Simulation summary

Within LDA, rhombohedral Ga2S2Te (No. 166) is found to have a heat of formation of -0.6 eV/atom.
Within HSE, tetragonal CdP2Rb2Sr (No. 115) is found to have an average electron effective mass of 0.17 m₀.
Within HSE, rhombohedral BaGe7P12 (No. 148) ((0001) in-plane biaxial strain of -2%) is found to have a computed minimum direct energy gap of 1.803 eV.
Within HSE, triclinic ordered LiIn0.5Al0.5S0.5Se1.5 (No. 1) is found to have a computed minimum direct energy gap of 3.382 eV and a directionally averaged hole effective mass (harmonic mean) of 0.665 m₀.
Within r²SCAN, monoclinic ordered Mg0.5Hg0.5SnSe2 (No. 10) is found to have a D(E) averaged from about 0.4 eV below to about 0.4 eV above E_F of 0.203 states/eV per atom.
Within GGA-PBEsol, tetragonal CuF6Sn (No. 87) (remark: without LO-TO splitting) is found to have an ω_max(Γ) of 590 1/cm.
Rb2Ag2HfSe4 (C222) was studied in TPSSh, where its computed minimum direct energy gap equals 2.831 eV.
SnTe2 (I4/mcm) was studied in HSE, where its cell volume per atom equals 32 A^3/atom.